| formula | system | theory | remark | result |
|---|---|---|---|---|
| titanite-type CaAlTaO5 | F replacing O, crystallographic site 4e, x/a = 0, y/b = 0.07, z/c = 0.25 | r²SCAN with HSE06 band edges | further charges may be stable | donor level (+/0) above E_v 4.72 eV; donor ionization energy (+/0) 0.82 eV |
| ZnSe | defect pair of N replacing Se and a vacancy on the Zn sublattice | r²SCAN | N_Se–v_Zn can rearrange into a lower defect | ΔE relative to the closest pair (lowest found, q = -3, d = 4.7 Å) -0.85 eV |